Task: estimate the GAM result for Al2Ni5Pd6Pt3 in C2 (remark: doubtful: it includes the strain energy of another functional's geometry).
Answer: excess enthalpy over a mechanical mixture of I4/mmm Pt4Pd3Al and I4/mmm Ni4Pd3Al -14.43 meV per atom